Cs4CrTe4 [I-42m] by HSE03 => magnetic moment per atom 0.2 μB per atom
ordered Ga₀.₂₅Al₀.₇₅P₀.₅Sb₀.₅ [Cm], +1% equibiaxial strain in (001) by AM05 => calculated band-gap energy 0.4 eV
Ti2PdNi3Al2 [P3m1], -1% uniaxial strain along [1-100] by PBEsol => electronic density of states near the Fermi level (within about 0.2 eV) 0.705 states/eV per atom, strain energy 0.923 meV per atom, axial stress under uniaxial loading (tensile positive) -2.028 GPa
ordered Sn₀.₅Ge₀.₅Pb₃ [Pmm2], at a pressure of 0.5 GPa by r2SCAN => mean atomic volume 38 Å³/atom
Cd₂Hg₄S₃Se₃ [Cm], -1.6% equibiaxial strain in (100) by HSE06 => calculated minimum direct energy gap 0.544 eV
ordered RhIn₀.₂₅Al₀.₇₅ [P4/mmm] by PBEsol+DMFT => largest long-lived d-shell local moment in the paramagnetic state 0.057 μ_B, max. instantaneous d moment 1.127 μ_B, quasiparticle mass enhancement 1/Z 1.089
Mg₃S₂Te [P3̄m1], uniaxial strain ε = -1% along [112̄0] by PBEsol => mean atomic volume 20 Å³/atom
Nb₃Ta₂Mo₄ [P3̄m1] by PBEsol => mean atomic volume 16 Å³/atom
magnesium indate [Cmce] by r2SCAN => mean atomic volume 12 Å³/atom
HgZn₅S₅Se [P3m1] by PET-OMAD-S (machine-learned potential) => elastic constant C44 24.20 GPa, ν_H 0.321, longitudinal sound speed in the polycrystalline material 4.580 km s⁻¹, shear sound speed (polycrystalline) 2.350 km s⁻¹, θ_D from elastic constants 285.6 K
beta-Nb2C [P-31m], -3% uniaxial strain along [11-20] by r2SCAN => unit cell dimension c 4.987 angstrom, ρ_calc 7.895 g cm⁻³, average nearest-neighbour interatomic distance 2.157 angstrom, minimum distance from Nb to its nearest neighbors 2.153 angstrom, largest Nb–ligand distance in the first coordination shell 2.217 angstrom, average transverse strain 0.949 % [experimental value: unstrained Nb2C (Fe2N type, P63/mmc): density 7800 kg/m³; unstrained Nb2C (hexagonal, P-31m): a = 5.417, c = 4.972 Å]
CaGa₂Se₂Te₂ [Cccm], +2.4% equibiaxial strain in (001) by r2SCAN => mean atomic volume 30 Å³/atom